First-principles data

Q: What does r²SCAN give for MgAu3Al5 (space group Imm2)?
A: The volume is 18.6 Å^3/atom.

Task: estimate the r²SCAN result for Fe4Os (space group I4/mmm).
Answer: volume 12.2 Å^3/atom

Task: estimate the AMSET (on r2SCAN's bands) result for CdZn2TeSe2 (space group Cc).
Answer: μ_e in the photovoltaic cell 548.7 cm²/Vs and hole mobility in the cell 46.2 cm²/Vs

Task: estimate the r2SCAN+rVV10 result for BiInSe2 (space group R-3m).
Answer: shear modulus G 23 GPa and elastic modulus (E) 59 GPa

Task: estimate the r²SCAN result for Ga3ZrO6 (space group R-3).
Answer: net magnetic moment μ 0.00 Bohr magnetons per atom

Q: What does a learned potential, on a structure that the potential relaxed and DFT didn't give for MgB2C6 (space group Pmna)?
A: The equilibrium volume V_0 from ML force field relaxation only (no DFT relaxation) is 9.71 Å^3/atom, the ΔE_f with both energy and relaxation from an ML potential instead of DFT is -0.039 eV atom⁻¹ and the MLP-predicted formation energy with respect to competing phases for a structure relaxed by the MLP only, without DFT is 94 meV per atom.

Task: estimate the r2SCAN+rVV10 result for NiVTe2 (space group Pmna).
Answer: maximum local magnetic moment 1.72 Bohr magnetons, magnetization 0.00 T, absolute spin polarisation at the Fermi level 0.00 % and energy of the lowest non-ferromagnetic order relative to the ferromagnetic state -48 meV per magnetic atom

Task: estimate the HSE result for Cs2MnVSe4 (space group P4222).
Answer: calculated band gap 1.59 eV

Q: What does r²SCAN give for CaZnHf2N4 (space group Cm)?
A: The heat of formation is -1.49 eV atom⁻¹.

Q: What does HSE give for Li7AsO2 (space group Fd-3m)?
A: The calculated minimum direct energy gap is 3.33 eV and the calculated fundamental gap including spin–orbit effects is 3.12 eV.

Q: What does r²SCAN give for W3Ni (space group P-1)?
A: The volume is 14.5 Å^3/atom.

Task: estimate the r2SCAN+U result for Cu8Fe4Sc4Ti2O21 (space group P1) (remark: the magnetic order is undecided).
Answer: net magnetic moment μ 0.21 Bohr magnetons per atom